Simulation summary

* AuGeAs2Te5 in P2/m: r²SCAN+rVV10 mean atomic volume 29.0 Å³/atom